First-principles data

Task: estimate the r2SCAN meta-GGA result for SnAl3RuNi4La6 (No. 187).
Answer: volume-normalized absorption cross section of a small nanosphere in water (400–700 nm) 15 μm²/μm³ and volume-normalized absorption cross section of a small nanosphere in water (700–1350 nm) 5.5 μm²/μm³

Task: estimate the r2SCAN meta-GGA result for IrSr2Si2 (No. 12).
Answer: volume-normalized absorption cross section of a small nanosphere in water (400–700 nm) 18 μm²/μm³ and volume-normalized absorption cross section of a small nanosphere in water (700–1350 nm) 6.7 μm²/μm³

Q: What does r2SCAN meta-GGA give for Al3Sc2Y (No. 123)?
A: The volume-normalized absorption cross section of a small nanosphere in water (400–700 nm) is 13 μm²/μm³ and the volume-normalized absorption cross section of a small nanosphere in water (700–1350 nm) is 3.3 μm²/μm³.

Q: What does r2SCAN meta-GGA give for Au3Ag2Pt2 (No. 12)?
A: The volume-normalized absorption cross section of a small nanosphere in water (400–700 nm) is 20 μm²/μm³ and the volume-normalized absorption cross section of a small nanosphere in water (700–1350 nm) is 4.7 μm²/μm³.

Task: estimate the r2SCAN meta-GGA result for RhNi2Mo (No. 62).
Answer: volume-normalized absorption cross section of a small nanosphere in water (400–700 nm) 6.3 μm²/μm³ and volume-normalized absorption cross section of a small nanosphere in water (700–1350 nm) 2.6 μm²/μm³

Task: estimate the r2SCAN meta-GGA result for Au4PdTa (No. 12).
Answer: volume-normalized absorption cross section of a small nanosphere in water (400–700 nm) 12 μm²/μm³ and volume-normalized absorption cross section of a small nanosphere in water (700–1350 nm) 4.9 μm²/μm³

Task: estimate the r2SCAN meta-GGA result for LuNi4As2 (P42/mnm).
Answer: volume-normalized absorption cross section of a small nanosphere in water (400–700 nm) 20 μm²/μm³ and volume-normalized absorption cross section of a small nanosphere in water (700–1350 nm) 6.6 μm²/μm³

Task: estimate the r2SCAN meta-GGA result for Ga9Ru2Ba (No. 191).
Answer: volume-normalized absorption cross section of a small nanosphere in water (400–700 nm) 11 μm²/μm³ and volume-normalized absorption cross section of a small nanosphere in water (700–1350 nm) 3.8 μm²/μm³

Task: estimate the r2SCAN meta-GGA result for AlInCu2Ni2Hf2 (No. 115).
Answer: volume-normalized absorption cross section of a small nanosphere in water (400–700 nm) 15 μm²/μm³ and volume-normalized absorption cross section of a small nanosphere in water (700–1350 nm) 5.5 μm²/μm³

Task: estimate the r2SCAN meta-GGA result for HfBi2F11 (No. 72).
Answer: volume-normalized absorption cross section of a small nanosphere in water (400–700 nm) 3.9 μm²/μm³ and volume-normalized absorption cross section of a small nanosphere in water (700–1350 nm) 15 μm²/μm³

Task: estimate the r2SCAN meta-GGA result for RhNiFe (No. 44).
Answer: volume-normalized absorption cross section of a small nanosphere in water (400–700 nm) 11 μm²/μm³ and volume-normalized absorption cross section of a small nanosphere in water (700–1350 nm) 3.5 μm²/μm³

Task: estimate the r2SCAN meta-GGA result for PtScGe (No. 62).
Answer: volume-normalized absorption cross section of a small nanosphere in water (400–700 nm) 14 μm²/μm³ and volume-normalized absorption cross section of a small nanosphere in water (700–1350 nm) 7.2 μm²/μm³

Q: What does r2SCAN meta-GGA give for YPt2GaGe (P4/nmm)?
A: The volume-normalized absorption cross section of a small nanosphere in water (400–700 nm) is 23 μm²/μm³ and the volume-normalized absorption cross section of a small nanosphere in water (700–1350 nm) is 6.8 μm²/μm³.

Task: estimate the r2SCAN meta-GGA result for HfMgB4 (No. 71).
Answer: volume-normalized absorption cross section of a small nanosphere in water (400–700 nm) 14 μm²/μm³ and volume-normalized absorption cross section of a small nanosphere in water (700–1350 nm) 7.1 μm²/μm³

Q: What does r2SCAN meta-GGA give for GaZnIrCa (No. 36)?
A: The volume-normalized absorption cross section of a small nanosphere in water (400–700 nm) is 19 μm²/μm³ and the volume-normalized absorption cross section of a small nanosphere in water (700–1350 nm) is 5.7 μm²/μm³.

Task: estimate the r2SCAN meta-GGA result for Pt3NiB2 (No. 12).
Answer: volume-normalized absorption cross section of a small nanosphere in water (400–700 nm) 17 μm²/μm³ and volume-normalized absorption cross section of a small nanosphere in water (700–1350 nm) 5.7 μm²/μm³